Calculated properties

compound  case  method  remark  relaxation energy (charge +2, from the geometry of charge +1) [eV]  Huang Rhys factor (charge +2, from the geometry of charge +1)  effective phonon energy (charge +2, along the +2/+1 configuration coordinate) [meV]  relaxation energy (charge +1, from the geometry of charge +2) [eV]  Huang Rhys factor (charge +1, from the geometry of charge +2)  effective phonon energy (charge +1, along the +2/+1 configuration coordinate) [meV]
alpha-Al2O3  vacancy–Ge complex (v_{O}–Ge_{Al}), μ_tot(q = +2) = 1 μB, μ_tot(q = +1) = 0 μB  HISS  one charge is never the lowest (negative U); such values missed their lab check  2.10  50  37  1.94  57  29